First-principles data

monoclinic HfO2 (P21/c), C on O's site next to Sc on Hf's site, charge 0, spin 1/2, on the O site with 3 Hf at a mean 2.08 Å, about C1 symmetry, nucleus: Hf with 6 O at 2.01 to 2.29 Å and 1 C at 2.49 Å, 2.49 Å from the atom with the most spin | PBEsol on HSE06 geometries | spin density integrated over the atom's Voronoi cell 0.077 electrons
HfZrO4 (Pc), Ti on Hf's site next to interstitial H, polar orthorhombic phase, Hf and Zr in alternate (001) planes, charge 0, spin 1/2, about C1 symmetry, nucleus: Zr with 7 O at 2.04 to 2.26 Å, 3.33 Å from the atom with the most spin | PBEsol on HSE06 geometries | spin density integrated over the atom's Voronoi cell 0.013 electrons
InP, P-site vacancy paired with a substitutional Sn impurity at the In site, charge +1, spin 1/2, about Cs symmetry, nucleus: P with 3 In at 2.57 Å and 1 Sn at 2.61 Å, 4.83 Å from the atom with the most spin | DD-PBE0 on HSE06 geometries (remark: this charge is never the stable one) | spin density integrated over the atom's Voronoi cell 0.030 electrons
zinc-blende SiGe, W interstitial, an ordered alloy, charge +1, spin 1/2, about C3v symmetry, nucleus: Si with 4 Ge at 2.40 to 2.51 Å and 1 W at 2.44 Å, 2.44 Å from the atom with the most spin, mean of 3 alike | hybrid DFT (HSE06) (remark: sensitive to the k-mesh) | spin density integrated over the atom's Voronoi cell 0.021 electrons | Ns↑ − Ns↓ in the atom's PAW sphere -0.001 electrons | d-orbital spin population in the atom's PAW sphere 0.003 electrons
wurtzite AlN (P63mc), Mg on Al's site next to S on N's site, charge +1, spin 1/2, about Cs symmetry, nucleus: S with 3 Al at 2.19 to 2.22 Å and 1 Mg at 2.35 Å, part of the defect, 3.16 Å from the atom with the most spin | hybrid DFT (HSE06) | spin density integrated over the atom's Voronoi cell 0.052 electrons | Ns↑ − Ns↓ in the atom's PAW sphere 0.003 electrons | atomic p spin population ρp (PAW sphere) 0.038 electrons
β-Si3N4 (P63/m), substitutional Hf impurity at the Si site paired with a substitutional C impurity at the Si site, charge -1, spin 1/2, about Cs symmetry, nucleus: Si with 4 N at 1.69 to 1.73 Å, 2.68 Å from the atom with the most spin | r²SCAN on HSE06 geometries | spin density integrated over the atom's Voronoi cell 0.026 electrons
C (Fd-3m), Sn substitutional paired with a B substitutional, charge 0, spin 1/2, about C3v symmetry, nucleus: C with 4 C at 1.51 to 1.56 Å, 4.37 Å from the atom with the most spin, mean of 3 alike | r²SCAN on HSE06 geometries | spin density integrated over the atom's Voronoi cell 0.012 electrons
Si2N2O (Cmc21), C on N's site next to C on N's site, charge -1, spin 1/2, about C1 symmetry, nucleus: Si with 1 O at 1.64 Å, 2 N at 1.72 to 1.73 Å and 1 C at 1.79 Å, 1.79 Å from the atom with the most spin | DD-PBE0 on HSE06 geometries | spin density integrated over the atom's Voronoi cell 0.020 electrons
ZnO, substitutional Tc impurity at the Zn site, charge +3, spin 1, about C3v symmetry, nucleus: Tc with 5 O at 1.83 to 2.11 Å, part of the defect and with the most spin | hybrid DFT (HSE06) | spin density integrated over the atom's Voronoi cell 1.533 electrons | Ns↑ − Ns↓ in the atom's PAW sphere 0.007 electrons | d-orbital spin population in the atom's PAW sphere 1.478 electrons | f-orbital spin population in the atom's PAW sphere 0.001 electrons
HfSiO4 (I41/amd), substitutional F impurity at the O site paired with a substitutional Al impurity at the Si site, charge +1, spin 1/2, about C1 symmetry, nucleus: Si with 4 O at 1.63 Å, 3.28 Å from the atom with the most spin | hybrid DFT (HSE06) | spin density integrated over the atom's Voronoi cell -0.001 electrons | atomic p spin population ρp (PAW sphere) -0.001 electrons
4H-SiC (P63mc), substitutional Mg impurity at the Si site paired with a substitutional Ga impurity at the Si site, 4H polytype, charge 0, spin 3/2, on the hexagonal site of Si and the quasi-cubic site of Si, about Cs symmetry, nucleus: Si with 4 C at 1.85 to 1.88 Å, 5.02 Å from the atom with the most spin, mean of 2 alike | DD-PBE0 on HSE06 geometries | spin density integrated over the atom's Voronoi cell 0.003 electrons
zircon (ZrSiO4), H interstitial paired with a substitutional F impurity at the O site, charge +1, spin 1/2, about C1 symmetry, nucleus: F with 1 Si at 1.66 Å and 2 Zr at 2.35 to 2.54 Å, part of the defect, 2.35 Å from the atom with the most spin | r²SCAN on HSE06 geometries (remark: this charge is never the stable one) | spin density integrated over the atom's Voronoi cell 0.032 electrons
Ge, C interstitial, at the measured lattice, charge +1, spin 1/2, about C2v symmetry, nucleus: Ge with 4 Ge at 2.43 to 2.45 Å, 5.54 Å from the atom with the most spin, mean of 4 alike | PBEsol on HSE06 geometries | spin density integrated over the atom's Voronoi cell 0.012 electrons
alpha-Al2O3 (R-3c), substitutional Y impurity at the Al site paired with a substitutional Si impurity at the Al site, charge 0, spin 1/2, about C3 symmetry, nucleus: Y with 6 O at 2.14 to 2.17 Å, part of the defect, 2.78 Å from the atom with the most spin | r²SCAN on HSE06 geometries (remark: this charge is never the stable one) | spin density integrated over the atom's Voronoi cell 0.060 electrons
β-Ga2O3 (C2/m), substitutional Ge impurity at the Ga site paired with a substitutional Fe impurity at the Ga site, charge +1, spin 5/2, on the Ga site with 4 O at a mean 1.84 Å and the Ga site with 6 O at a mean 2.00 Å, about C1 symmetry, nucleus: Ge with 4 O at 1.75 to 1.77 Å, part of the defect, 3.51 Å from the atom with the most spin | DD-PBE0 on HSE06 geometries | spin density integrated over the atom's Voronoi cell 0.002 electrons
cubic Y2O3 (Ia-3), N on O's site next to interstitial H, charge +1, spin 1/2, about C1 symmetry, nucleus: Y with 5 O at 2.19 to 2.29 Å, 1 H at 2.43 Å and 1 N at 2.44 Å, 2.44 Å from the atom with the most spin | hybrid DFT (HSE06) (remark: this charge is never the stable one) | spin density integrated over the atom's Voronoi cell 0.027 electrons | Ns↑ − Ns↓ in the atom's PAW sphere 0.002 electrons | atomic p spin population ρp (PAW sphere) 0.035 electrons | d-orbital spin population in the atom's PAW sphere 0.017 electrons | f-orbital spin population in the atom's PAW sphere 0.008 electrons
quartz (SiO2) (P3221), substitutional Hf impurity at the Si site paired with a substitutional Hf impurity at the Si site, charge -1, spin 1/2, about C1 symmetry, nucleus: Hf with 4 O at 1.93 to 1.96 Å, part of the defect, 3.04 Å from the atom with the most spin | PBEsol on HSE06 geometries | spin density integrated over the atom's Voronoi cell 0.232 electrons
GaP, H interstitial paired with a substitutional Te impurity at the P site, charge +1, spin 1/2, about Cs symmetry, nucleus: Ga with 3 P at 2.32 to 2.36 Å, 1 H at 2.61 Å and 1 Te at 2.66 Å, 3.69 Å from the atom with the most spin | r²SCAN on HSE06 geometries (remark: this charge is never the stable one) | spin density integrated over the atom's Voronoi cell 0.042 electrons
Si, Zn substitutional paired with a Se substitutional, charge +1, spin 1/2, about Cs symmetry, nucleus: Si with 4 Si at 2.35 to 2.37 Å, 2.35 Å from the atom with the most spin, mean of 2 alike | hybrid DFT (HSE06) (remark: probably depends on the cell's size) | spin density integrated over the atom's Voronoi cell 0.038 electrons | Ns↑ − Ns↓ in the atom's PAW sphere 0.001 electrons | atomic p spin population ρp (PAW sphere) 0.015 electrons | d-orbital spin population in the atom's PAW sphere 0.003 electrons
h-BN (P63/mmc), substitutional Be impurity at the B site paired with a substitutional Al impurity at the B site, at the measured lattice, charge 0, spin 1/2, about C1 symmetry, nucleus: Al with 4 N at 1.75 to 2.03 Å, part of the defect, 1.79 Å from the atom with the most spin | PBEsol on HSE06 geometries | spin density integrated over the atom's Voronoi cell 0.009 electrons
monoclinic ZrO2, substitutional Ni impurity at the Zr site, charge +1, spin 1/2, about C1 symmetry, nucleus: Zr with 7 O at 2.03 to 2.47 Å, 2.47 Å from the atom with the most spin | r²SCAN on HSE06 geometries (remark: a lower, rearranged state exists) | spin density integrated over the atom's Voronoi cell -0.008 electrons
GaAs, As-site vacancy paired with a substitutional Zn impurity at the Ga site, charge +1, spin 1/2, about Cs symmetry, nucleus: Ga with 3 As at 2.45 to 2.46 Å, with the most spin | hybrid DFT (HSE06) (remark: this charge is never the stable one) | spin density integrated over the atom's Voronoi cell 0.405 electrons | Ns↑ − Ns↓ in the atom's PAW sphere 0.056 electrons | atomic p spin population ρp (PAW sphere) 0.173 electrons | d-orbital spin population in the atom's PAW sphere 0.001 electrons
hexagonal La2O3, substitutional Si impurity at the La site, charge 0, spin 1/2, about Cs symmetry, nucleus: La with 7 O at 2.39 to 2.85 Å, with the most spin, mean of 2 alike | DD-PBE0 on HSE06 geometries (remark: this charge is never the stable one; probably depends on the cell's size) | spin density integrated over the atom's Voronoi cell 0.127 electrons